Relaxed structures from a DFT study of CH3 on Te's site in free-standing monolayer 2H-MoTe2

They can include metastable forms and reference structures, such as a clean host or a free molecule. Learned potentials proposed many of the starting structures, and made any amorphous part.

A slab (CH3Mo36Te71, charge -2, net moment 1 μB), relaxed in HSE06:
111
Lattice="21.0747 0 0 -10.5374 18.2512 0 0 0 20" pbc="T T F"
Te 0.082 1.981 7.871
Te 3.552 2.004 8.103
Te 13.975 1.974 8.099
Te 1.771 5.058 8.125
Te -3.516 8.226 8.09
Te -8.751 17.217 8.126
Te -5.238 17.218 8.139
Te 8.789 17.258 8.129
Te 7.028 2.015 8.177
Te 10.511 2.002 8.185
Te 12.295 5.028 8.217
Te -1.878 5.067 8.231
Te 5.272 5.063 8.169
Te 8.783 5.06 8.189
Te 15.817 5.051 8.249
Te -0.015 8.084 8.175
Te 3.508 8.098 8.196
Te 7.032 8.105 8.204
Te 10.558 8.098 8.205
Te 14.085 8.126 8.219
Te 1.764 11.139 8.197
Te 5.281 11.147 8.199
Te 8.788 11.15 8.199
Te -5.266 11.199 8.18
Te -1.745 11.164 8.204
Te 12.299 11.158 8.192
Te -7.013 14.199 8.166
Te -3.497 14.202 8.175
Te 0.009 14.188 8.183
Te 3.524 14.187 8.193
Te 7.039 14.211 8.203
Te 10.542 14.197 8.163
Te -1.752 17.22 8.172
Te 1.754 17.219 8.208
Te 5.277 17.255 8.175
Te 17.597 2.12 8.281
Mo 0.054 0.121 9.856
Mo -1.361 2.902 9.92
Mo 1.701 2.881 9.859
Mo 5.249 3.029 9.941
H 0.102 4.087 9.879
Mo -0.016 6.053 9.94
Mo -8.776 15.21 9.938
Mo -6.991 18.243 9.904
Mo 7.059 18.232 9.941
Mo 14.051 0.013 9.973
Mo 12.277 2.939 9.98
Mo 15.584 2.94 9.971
Mo 8.764 3.031 9.973
Mo 3.511 6.043 9.955
Mo 7.018 6.063 9.974
Mo 10.522 6.063 9.983
Mo 14.029 6.087 9.982
Mo -3.573 6.36 9.967
Mo -1.773 9.119 9.971
Mo 1.742 9.1 9.972
Mo 5.266 9.116 9.983
Mo 8.795 9.12 9.985
Mo 12.302 9.146 9.982
Mo -5.193 9.204 9.978
Mo -7.024 12.197 9.97
Mo -3.515 12.201 9.973
Mo 0.018 12.175 9.977
Mo 3.526 12.156 9.982
Mo 7.036 12.169 9.982
Mo 10.542 12.187 9.971
Mo -5.26 15.22 9.953
Mo -1.75 15.207 9.97
Mo 1.758 15.181 9.978
Mo 5.268 15.229 9.971
Mo 8.828 15.252 9.95
Mo -3.514 18.228 9.954
Mo -0.031 18.233 9.975
C 0.261 1.857 11.089
H -0.707 2.457 11.51
Te 17.636 2.106 11.611
Te -1.854 5.04 11.645
Te 3.464 2 11.7
Te 6.994 2.011 11.736
Te 1.739 4.947 11.712
Te 5.251 5.039 11.746
Te 12.297 5.024 11.748
Te 15.829 5.047 11.7
Te -0.014 8.052 11.747
Te 3.495 8.069 11.748
Te 14.09 8.128 11.744
Te -1.748 11.161 11.745
Te -7.028 14.229 11.743
Te 7.06 14.238 11.736
Te 10.552 14.228 11.747
Te -5.282 17.242 11.734
Te 1.756 17.222 11.744
Te -8.794 17.29 11.673
Te 5.306 17.269 11.748
Te 8.874 17.342 11.703
Te 10.502 1.999 11.768
Te 8.773 5.053 11.766
Te 7.028 8.096 11.759
Te 10.56 8.099 11.763
Te 1.761 11.131 11.758
Te 5.281 11.148 11.768
Te -5.268 11.206 11.768
Te 8.796 11.159 11.762
Te 12.3 11.171 11.759
Te -3.513 14.215 11.757
Te 0.002 14.191 11.768
Te 3.53 14.194 11.761
Te -1.772 17.226 11.761
Te 13.985 1.97 11.852
Te -3.509 8.217 11.855
H 0.564 1.695 12.129

A slab (CH3Mo36Te71, charge -2, net moment 1 μB), relaxed in HSE06:
111
Lattice="21.0747 0 0 -10.5374 18.2512 0 0 0 20" pbc="T T F"
Te 0.087 1.869 7.855
Te 3.536 1.986 8.11
Te 13.992 2.004 8.139
Te -3.498 8.168 8.144
Te -0.013 8.214 8.092
Te -8.705 17.152 8.103
Te -5.226 17.206 8.143
Te 8.783 17.22 8.141
Te 7.013 2.019 8.187
Te 10.513 2.023 8.193
Te 17.574 2.087 8.24
Te 1.7 5.046 8.191
Te 5.242 5.057 8.167
Te 8.765 5.063 8.196
Te 12.288 5.056 8.211
Te 15.813 5.071 8.208
Te 3.479 8.103 8.208
Te 7.004 8.099 8.211
Te 10.535 8.099 8.203
Te 14.068 8.112 8.214
Te 8.773 11.139 8.202
Te 12.295 11.139 8.195
Te -5.261 11.161 8.184
Te -1.753 11.182 8.209
Te 1.767 11.182 8.201
Te 5.266 11.15 8.197
Te -6.995 14.16 8.17
Te -3.492 14.197 8.18
Te 0.009 14.209 8.184
Te 3.519 14.206 8.194
Te 7.024 14.196 8.2
Te 10.539 14.172 8.168
Te -1.746 17.232 8.183
Te 1.757 17.238 8.206
Te 5.273 17.252 8.175
Te -1.754 4.994 8.301
Mo 0.11 0.02 9.846
Mo -1.39 2.69 9.919
Mo 1.659 2.814 9.868
Mo 5.227 3.029 9.948
H 0.1 3.735 9.873
Mo 0.018 6.331 9.949
Mo -8.758 15.17 9.938
Mo -6.986 18.208 9.907
Mo 7.038 18.239 9.941
Mo 10.522 0 9.98
Mo 14.053 0.016 9.976
Mo 8.759 3.035 9.978
Mo 12.27 3.005 9.983
Mo 15.651 3.007 9.971
Mo 3.504 6.043 9.958
Mo 6.993 6.053 9.978
Mo 10.518 6.072 9.987
Mo 14.04 6.082 9.985
Mo -3.556 6.232 9.973
Mo -1.742 9.14 9.977
Mo 5.245 9.127 9.985
Mo 8.776 9.11 9.987
Mo 12.291 9.122 9.985
Mo -5.231 9.16 9.982
Mo 1.712 9.151 9.976
Mo -7.015 12.158 9.974
Mo -3.525 12.192 9.978
Mo 0.012 12.205 9.982
Mo 3.53 12.184 9.986
Mo 7.021 12.162 9.985
Mo 10.538 12.162 9.973
Mo -5.252 15.206 9.957
Mo -1.745 15.213 9.976
Mo 1.756 15.205 9.982
Mo 5.266 15.228 9.975
Mo 8.811 15.214 9.953
Mo -3.515 18.229 9.961
C 0.261 1.721 11.105
H -0.71 2.316 11.522
Te 17.613 2.075 11.647
Te -1.726 4.961 11.584
Te 3.443 1.98 11.709
Te 6.98 2.015 11.739
Te 1.674 4.945 11.66
Te 15.824 5.063 11.748
Te 3.467 8.076 11.741
Te -1.755 11.179 11.75
Te -7.015 14.193 11.745
Te 7.047 14.224 11.745
Te 10.551 14.203 11.744
Te -8.763 17.229 11.686
Te -5.275 17.229 11.741
Te 8.879 17.312 11.682
Te 10.507 2.021 11.77
Te 14.004 2.003 11.816
Te 5.221 5.035 11.758
Te 8.756 5.058 11.767
Te 12.29 5.053 11.76
Te 7 8.091 11.759
Te 10.536 8.099 11.771
Te 14.071 8.113 11.755
Te -3.493 8.16 11.811
Te -0.012 8.183 11.842
Te 8.782 11.149 11.764
Te -5.265 11.169 11.774
Te 1.764 11.174 11.763
Te 5.267 11.151 11.776
Te 12.296 11.152 11.762
Te -3.51 14.21 11.762
Te 0.004 14.212 11.777
Te 3.526 14.214 11.769
Te -1.765 17.237 11.763
Te 1.761 17.241 11.755
Te 5.305 17.267 11.753
H 0.567 1.563 12.145

A slab (CH3Mo36Te71, charge +1), relaxed in rev-vdW-DF2:
111
Lattice="21.2289 0 0 -10.6145 18.3848 0 0 0 20" pbc="T T F"
Te -0.006 2.03 7.904
Te 3.521 2.054 8.12
Te 17.713 2.057 8.142
Te -1.809 5.109 8.115
Te 1.802 5.116 8.089
Te 5.318 5.114 8.149
Te 0.001 8.154 8.149
Te 10.61 14.294 8.143
Te -8.845 17.359 8.106
Te -5.302 17.361 8.133
Te 5.306 17.36 8.143
Te 8.85 17.367 8.12
Te 7.072 2.047 8.159
Te 10.616 2.047 8.172
Te 14.162 2.046 8.171
Te 8.847 5.111 8.173
Te 12.38 5.111 8.174
Te 15.911 5.111 8.153
Te -3.546 8.173 8.164
Te 3.548 8.17 8.167
Te 7.081 8.176 8.174
Te 10.612 8.174 8.175
Te 14.145 8.173 8.175
Te -5.312 11.234 8.169
Te -1.767 11.224 8.173
Te 1.774 11.224 8.172
Te 5.314 11.234 8.175
Te 8.845 11.235 8.175
Te 12.379 11.235 8.171
Te -7.079 14.297 8.157
Te -3.536 14.293 8.166
Te 0.004 14.292 8.169
Te 3.544 14.293 8.173
Te 7.083 14.3 8.166
Te -1.766 17.362 8.167
Te 1.773 17.362 8.17
Mo 3.522 0.003 9.92
Mo 17.708 0.007 9.933
Mo 0.011 0.135 9.869
Mo -1.623 3.001 9.91
Mo 1.631 3.016 9.878
H 0.012 4.091 9.868
Mo 0.009 6.079 9.934
Mo 12.363 15.337 9.946
Mo 7.061 0.001 9.963
Mo 10.617 0.003 9.979
Mo 14.173 -0.001 9.972
Mo 5.278 3.077 9.951
Mo 8.837 3.066 9.978
Mo 12.391 3.069 9.982
Mo 15.952 3.08 9.968
Mo 3.528 6.101 9.959
Mo 7.07 6.129 9.98
Mo 10.614 6.133 9.988
Mo 14.158 6.126 9.984
Mo 17.684 6.117 9.968
Mo -1.765 9.162 9.973
Mo 1.766 9.164 9.973
Mo 5.309 9.188 9.986
Mo 8.846 9.194 9.99
Mo 12.378 9.195 9.987
Mo 15.92 9.189 9.982
Mo -3.542 12.247 9.979
Mo 0.004 12.246 9.98
Mo 3.544 12.246 9.984
Mo 7.081 12.263 9.985
Mo 10.613 12.269 9.978
Mo 14.148 12.261 9.977
Mo -5.314 15.332 9.962
Mo -1.768 15.316 9.976
Mo 1.773 15.317 9.98
Mo 5.32 15.333 9.972
Mo 8.868 15.346 9.956
C 0.134 1.928 11.06
H -0.818 2.483 11.511
Te 17.758 2.041 11.733
Te 3.443 2.051 11.715
Te -8.892 17.428 11.719
Te 8.916 17.45 11.727
Te 7.042 2.044 11.771
Te 10.612 2.044 11.789
Te 14.176 2.043 11.779
Te 1.759 5.025 11.768
Te -1.77 5.073 11.759
Te 5.295 5.095 11.78
Te 8.839 5.104 11.793
Te 12.384 5.107 11.796
Te 15.927 5.102 11.795
Te 0.003 8.116 11.772
Te 3.533 8.142 11.782
Te -3.537 8.162 11.787
Te 7.075 8.168 11.799
Te 10.613 8.174 11.803
Te 14.15 8.172 11.795
Te -5.313 11.239 11.792
Te -1.767 11.218 11.784
Te 1.77 11.214 11.787
Te 5.313 11.235 11.797
Te 8.85 11.246 11.796
Te 12.38 11.247 11.793
Te -7.095 14.326 11.769
Te -3.549 14.304 11.78
Te 0.001 14.294 11.789
Te 3.551 14.301 11.785
Te 7.101 14.328 11.779
Te 10.617 14.325 11.78
Te -5.34 17.382 11.764
Te -1.781 17.367 11.779
Te 1.779 17.366 11.785
Te 5.341 17.378 11.776
H 0.484 1.762 12.096

A slab (CH3Mo36Te71, net moment 1 μB), relaxed in rev-vdW-DF2:
111
Lattice="21.2289 0 0 -10.6145 18.3848 0 0 0 20" pbc="T T F"
Te 0.057 1.999 7.866
Te 3.556 2.035 8.106
Te 1.802 5.107 8.087
Te 5.317 5.105 8.149
Te 15.883 5.122 8.143
Te -3.554 8.184 8.147
Te 10.615 14.299 8.146
Te -8.822 17.342 8.104
Te -5.283 17.347 8.129
Te 5.317 17.377 8.147
Te 8.858 17.378 8.119
Te 7.083 2.035 8.157
Te 10.611 2.04 8.171
Te 14.141 2.044 8.152
Te 17.727 2.105 8.202
Te -1.844 5.083 8.159
Te 8.843 5.107 8.176
Te 12.368 5.107 8.183
Te -0.007 8.136 8.15
Te 3.541 8.163 8.172
Te 7.076 8.174 8.18
Te 10.608 8.175 8.178
Te 14.141 8.179 8.183
Te -5.31 11.236 8.169
Te -1.764 11.217 8.179
Te 1.774 11.219 8.175
Te 5.313 11.235 8.178
Te 8.843 11.24 8.18
Te 12.379 11.239 8.175
Te -7.067 14.291 8.155
Te -3.526 14.286 8.166
Te 0.011 14.287 8.17
Te 3.549 14.295 8.176
Te 7.087 14.312 8.177
Te -1.756 17.353 8.166
Te 1.781 17.362 8.181
Mo 17.719 0.002 9.938
Mo 0.046 0.128 9.864
Mo -1.471 2.934 9.912
Mo 1.673 2.967 9.868
Mo 5.294 3.063 9.949
H 0.074 4.085 9.865
Mo 0.004 6.073 9.935
Mo -8.848 15.325 9.947
Mo -7.066 18.375 9.914
Mo 10.614 0 9.981
Mo 14.179 0.014 9.976
Mo 12.38 3.05 9.984
Mo 8.837 3.058 9.979
Mo 15.859 3.113 9.97
Mo 3.531 6.089 9.958
Mo 7.066 6.123 9.98
Mo 10.601 6.134 9.989
Mo 14.141 6.131 9.986
Mo 17.606 6.168 9.969
Mo -5.3 9.2 9.983
Mo -1.772 9.151 9.974
Mo 1.757 9.16 9.974
Mo 5.304 9.188 9.988
Mo 8.844 9.196 9.992
Mo 12.371 9.201 9.989
Mo -3.54 12.247 9.98
Mo 0.008 12.244 9.982
Mo 3.545 12.247 9.986
Mo -7.075 12.263 9.978
Mo 7.079 12.266 9.988
Mo 10.613 12.275 9.98
Mo -5.303 15.324 9.961
Mo -1.759 15.31 9.977
Mo 1.776 15.31 9.982
Mo 5.317 15.344 9.975
Mo 8.881 15.359 9.958
Mo -3.542 18.374 9.962
C 0.215 1.893 11.096
H -0.745 2.463 11.534
Te 3.471 2.033 11.716
Te 17.769 2.09 11.684
Te -1.806 5.053 11.721
Te -8.868 17.416 11.713
Te 8.934 17.467 11.727
Te 7.05 2.033 11.771
Te 10.606 2.038 11.793
Te 14.155 2.042 11.803
Te 1.76 5.001 11.758
Te 5.294 5.084 11.778
Te 8.833 5.1 11.792
Te 12.372 5.102 11.791
Te 15.898 5.115 11.809
Te -0.005 8.098 11.771
Te 3.525 8.133 11.777
Te -3.544 8.173 11.805
Te 7.071 8.165 11.796
Te 10.61 8.174 11.803
Te 14.147 8.179 11.79
Te -5.311 11.242 11.794
Te -1.764 11.21 11.779
Te 1.77 11.209 11.787
Te 5.312 11.236 11.798
Te 8.848 11.249 11.796
Te 12.381 11.251 11.791
Te -7.082 14.321 11.772
Te -3.539 14.298 11.78
Te 0.007 14.289 11.792
Te 3.556 14.303 11.788
Te 7.106 14.34 11.774
Te 10.624 14.33 11.78
Te -5.325 17.371 11.763
Te -1.774 17.358 11.782
Te 1.786 17.365 11.779
Te 5.351 17.394 11.779
H 0.557 1.717 12.134

A slab (CH3Mo36Te71, charge -1, net moment 2 μB), relaxed in r2SCAN+rVV10:
111
Lattice="21.2375 0 0 -10.6187 18.3922 0 0 0 20" pbc="T T F"
Te 0.069 1.897 7.861
Te 3.556 2.009 8.112
Te -0.01 8.268 8.089
Te -8.8 17.295 8.115
Te -5.28 17.344 8.148
Te 8.848 17.343 8.136
Te 7.073 2.036 8.186
Te 10.612 2.043 8.19
Te 14.152 2.045 8.177
Te 17.73 2.086 8.205
Te 1.723 5.091 8.179
Te 5.283 5.098 8.169
Te 8.836 5.102 8.197
Te 12.383 5.103 8.208
Te 15.923 5.117 8.165
Te -3.529 8.187 8.176
Te 3.511 8.169 8.2
Te 7.059 8.161 8.207
Te 10.612 8.161 8.198
Te 14.167 8.17 8.211
Te -5.302 11.235 8.184
Te 5.306 11.233 8.194
Te 8.841 11.221 8.2
Te 12.389 11.221 8.197
Te -1.771 11.259 8.205
Te 1.778 11.263 8.198
Te -7.057 14.271 8.174
Te -3.524 14.304 8.183
Te 0.01 14.318 8.184
Te 3.547 14.314 8.192
Te 7.08 14.296 8.194
Te 10.619 14.274 8.165
Te -1.757 17.369 8.186
Te 1.78 17.379 8.201
Te 5.316 17.376 8.163
Te -1.765 5.051 8.253
Mo 0.06 0.037 9.857
Mo -1.452 2.784 9.909
Mo 1.657 2.861 9.872
H 0.091 3.782 9.856
Mo 0.009 6.359 9.947
Mo 12.396 15.289 9.948
Mo -7.061 18.361 9.918
Mo 7.097 18.38 9.938
Mo 10.616 0.007 9.987
Mo 14.187 0.01 9.98
Mo 12.381 3.045 9.99
Mo 5.267 3.051 9.954
Mo 8.838 3.056 9.985
Mo 15.879 3.106 9.974
Mo 3.522 6.098 9.963
Mo 7.049 6.102 9.985
Mo 10.604 6.124 9.994
Mo 14.167 6.116 9.991
Mo 17.629 6.171 9.974
Mo -5.283 9.212 9.988
Mo -1.748 9.196 9.98
Mo 1.726 9.209 9.979
Mo 5.285 9.194 9.991
Mo 8.843 9.178 9.995
Mo 12.379 9.184 9.993
Mo -7.068 12.246 9.982
Mo -3.553 12.275 9.985
Mo 0.008 12.29 9.987
Mo 3.555 12.274 9.99
Mo 7.074 12.252 9.99
Mo 10.616 12.254 9.982
Mo -5.301 15.325 9.966
Mo -1.758 15.33 9.983
Mo 1.775 15.33 9.987
Mo 5.316 15.346 9.978
Mo 8.877 15.328 9.959
Mo -3.546 18.375 9.969
C 0.228 1.771 11.11
H -0.71 2.36 11.533
Te -1.727 5.013 11.63
Te 3.462 2.008 11.721
Te 17.779 2.068 11.683
Te 1.689 4.992 11.682
Te -8.856 17.371 11.697
Te 8.931 17.435 11.705
Te 7.04 2.034 11.755
Te 10.607 2.041 11.786
Te 14.167 2.042 11.787
Te 5.26 5.077 11.769
Te 8.826 5.096 11.782
Te 12.387 5.099 11.777
Te 15.939 5.108 11.798
Te 3.497 8.141 11.759
Te -3.52 8.175 11.788
Te -0.008 8.231 11.848
Te 7.054 8.153 11.776
Te 10.613 8.162 11.791
Te 14.172 8.17 11.772
Te -5.304 11.241 11.789
Te 5.306 11.234 11.789
Te 8.847 11.232 11.78
Te 12.389 11.234 11.777
Te -1.771 11.252 11.764
Te 1.775 11.254 11.773
Te -7.076 14.302 11.759
Te -3.539 14.316 11.774
Te 0.006 14.32 11.787
Te 3.556 14.322 11.779
Te 7.101 14.325 11.761
Te 10.627 14.307 11.764
Te -5.326 17.368 11.754
Te -1.775 17.374 11.774
Te 1.787 17.382 11.769
Te 5.354 17.393 11.768
H 0.56 1.589 12.139

A slab (CH3Mo36Te71, charge -1, net moment 2 μB), relaxed in rev-vdW-DF2:
111
Lattice="21.2289 0 0 -10.6145 18.3848 0 0 0 20" pbc="T T F"
Te 0.061 1.911 7.846
Te 3.551 2.013 8.096
Te 15.919 5.114 8.145
Te -0.008 8.251 8.065
Te 10.615 14.274 8.144
Te -8.801 17.296 8.095
Te -5.279 17.34 8.128
Te 8.844 17.341 8.115
Te 5.315 17.371 8.145
Te 7.071 2.036 8.166
Te 10.61 2.044 8.172
Te 14.148 2.044 8.156
Te 17.722 2.087 8.186
Te -1.763 5.053 8.238
Te 1.725 5.091 8.159
Te 5.283 5.096 8.151
Te 8.833 5.101 8.177
Te 12.38 5.102 8.186
Te -3.524 8.181 8.153
Te 3.509 8.164 8.182
Te 7.057 8.159 8.188
Te 10.609 8.159 8.178
Te 14.163 8.166 8.19
Te -5.299 11.228 8.164
Te -1.767 11.246 8.187
Te 5.304 11.229 8.174
Te 8.838 11.219 8.18
Te 12.385 11.218 8.176
Te 1.777 11.253 8.179
Te -7.055 14.268 8.152
Te -3.522 14.297 8.163
Te 0.01 14.309 8.163
Te 3.545 14.307 8.172
Te 7.078 14.293 8.174
Te -1.757 17.362 8.166
Te 1.779 17.371 8.181
Mo 0.057 0.048 9.854
Mo -1.459 2.786 9.915
Mo 1.651 2.865 9.871
H 0.072 3.817 9.861
Mo 0.015 6.352 9.946
Mo 12.391 15.288 9.942
Mo -7.061 18.356 9.913
Mo 7.095 18.376 9.936
Mo 10.613 0.006 9.981
Mo 14.18 0.011 9.975
Mo 12.382 3.046 9.985
Mo 5.268 3.05 9.952
Mo 8.835 3.056 9.981
Mo 15.871 3.103 9.971
Mo 3.522 6.094 9.961
Mo 7.048 6.102 9.981
Mo 10.602 6.122 9.989
Mo 14.162 6.115 9.986
Mo 17.623 6.171 9.972
Mo -5.276 9.203 9.983
Mo -1.74 9.178 9.976
Mo 1.717 9.198 9.975
Mo 5.283 9.192 9.987
Mo 8.841 9.176 9.99
Mo 12.376 9.182 9.987
Mo -7.065 12.243 9.976
Mo 7.072 12.25 9.985
Mo -3.55 12.267 9.98
Mo 0.009 12.282 9.982
Mo 3.553 12.267 9.985
Mo 10.613 12.252 9.976
Mo -5.298 15.319 9.96
Mo -1.757 15.322 9.977
Mo 1.774 15.322 9.982
Mo 5.313 15.34 9.973
Mo 8.874 15.327 9.955
Mo -3.544 18.369 9.964
C 0.222 1.781 11.118
H -0.719 2.387 11.55
Te -1.729 5.02 11.646
Te 3.458 2.01 11.73
Te 17.764 2.067 11.701
Te 1.693 4.991 11.697
Te -8.855 17.369 11.708
Te 8.928 17.433 11.717
Te 7.039 2.033 11.767
Te 10.605 2.041 11.794
Te 14.161 2.041 11.8
Te 5.262 5.076 11.781
Te 8.825 5.095 11.792
Te 12.383 5.098 11.788
Te 15.932 5.107 11.81
Te 3.496 8.138 11.77
Te -3.516 8.171 11.802
Te 7.053 8.152 11.787
Te 10.611 8.16 11.801
Te 14.167 8.167 11.782
Te -5.302 11.235 11.797
Te -1.768 11.241 11.772
Te 1.774 11.244 11.784
Te 5.304 11.231 11.8
Te 8.845 11.23 11.79
Te 12.385 11.231 11.786
Te -7.073 14.299 11.769
Te -3.537 14.309 11.783
Te 0.006 14.312 11.797
Te 3.554 14.315 11.789
Te 7.099 14.322 11.771
Te 10.624 14.305 11.773
Te -5.325 17.363 11.764
Te -1.774 17.366 11.783
Te 1.785 17.374 11.779
Te 5.351 17.386 11.777
Te -0.006 8.217 11.866
H 0.556 1.59 12.154

A slab (CH3Mo36Te71, charge -2, net moment 1 μB), relaxed in rev-vdW-DF2:
111
Lattice="21.2289 0 0 -10.6145 18.3848 0 0 0 20" pbc="T T F"
Te 0.087 1.887 7.807
Te 3.56 2.005 8.095
Te 14.131 2.043 8.138
Te 5.278 5.093 8.146
Te 15.894 5.132 8.143
Te -3.528 8.183 8.146
Te -0.014 8.248 8.064
Te -7.041 14.262 8.149
Te 10.616 14.283 8.148
Te -8.774 17.281 8.08
Te -5.262 17.331 8.121
Te 5.323 17.383 8.148
Te 8.848 17.354 8.116
Te 7.073 2.031 8.164
Te 10.604 2.04 8.173
Te 17.71 2.129 8.221
Te 1.71 5.087 8.153
Te 8.827 5.1 8.182
Te 12.373 5.1 8.197
Te 3.499 8.156 8.195
Te 7.051 8.159 8.194
Te 10.606 8.162 8.183
Te 14.16 8.179 8.196
Te -5.294 11.23 8.165
Te -1.765 11.241 8.197
Te 5.301 11.231 8.181
Te 8.834 11.224 8.188
Te 12.384 11.225 8.18
Te 1.777 11.254 8.183
Te -3.512 14.293 8.162
Te 0.015 14.307 8.167
Te 3.547 14.309 8.177
Te 7.077 14.304 8.181
Te -1.75 17.356 8.166
Te 1.785 17.372 8.191
Te -1.78 5.023 8.274
Mo 0.109 0.042 9.845
Mo 17.706 0.005 9.937
Mo -1.386 2.706 9.912
Mo 1.643 2.834 9.864
Mo 5.278 3.049 9.949
H 0.069 3.795 9.868
Mo 0.017 6.358 9.946
Mo -8.817 15.284 9.938
Mo -7.041 18.339 9.905
Mo 10.609 0.004 9.984
Mo 14.184 0.025 9.978
Mo 12.375 3.028 9.987
Mo 8.83 3.051 9.982
Mo 15.795 3.133 9.972
Mo 3.519 6.072 9.962
Mo 7.039 6.098 9.983
Mo 10.592 6.126 9.992
Mo 14.151 6.13 9.989
Mo 17.584 6.196 9.974
Mo -5.267 9.215 9.987
Mo -1.745 9.167 9.98
Mo 1.705 9.203 9.98
Mo 5.279 9.192 9.992
Mo 8.837 9.178 9.994
Mo 12.371 9.192 9.991
Mo -7.059 12.245 9.978
Mo -3.549 12.27 9.983
Mo 0.014 12.283 9.987
Mo 3.552 12.269 9.992
Mo 7.067 12.257 9.991
Mo 10.614 12.259 9.978
Mo -5.286 15.314 9.959
Mo -1.752 15.319 9.98
Mo 1.775 15.319 9.986
Mo 5.309 15.346 9.977
Mo 8.875 15.338 9.956
Mo -3.537 18.363 9.962
C 0.27 1.74 11.142
H -0.703 2.337 11.55
Te -1.747 4.987 11.608
Te 3.462 2 11.718
Te 17.752 2.115 11.662
Te 1.679 4.972 11.692
Te -8.831 17.36 11.706
Te 8.946 17.457 11.704
Te 7.038 2.026 11.767
Te 10.598 2.038 11.797
Te 14.145 2.041 11.82
Te 5.256 5.068 11.786
Te 8.818 5.092 11.791
Te 12.376 5.096 11.783
Te 15.907 5.122 11.816
Te 3.485 8.126 11.765
Te 7.047 8.15 11.789
Te -3.521 8.172 11.816
Te 10.608 8.163 11.803
Te 14.165 8.179 11.783
Te -5.299 11.239 11.801
Te -1.768 11.235 11.771
Te 1.773 11.244 11.791
Te 5.302 11.232 11.804
Te 8.843 11.236 11.79
Te 12.386 11.24 11.787
Te -7.062 14.298 11.769
Te -3.531 14.308 11.786
Te 0.009 14.311 11.802
Te 3.555 14.318 11.795
Te 7.101 14.335 11.772
Te 10.629 14.317 11.768
Te -5.314 17.357 11.763
Te -1.771 17.363 11.786
Te 1.79 17.377 11.776
Te 5.36 17.401 11.78
Te -0.013 8.21 11.873
H 0.582 1.569 12.193
